r2SCAN+rVV10 run on Tb3As2S (space group C2/m) (remark: 4f moments left out) finished: net magnetization = 0.00 μ_B/atom
DFT-r2SCAN run on ZrIrSn (space group P-62m) finished: net magnetization = 0.00 μ_B/atom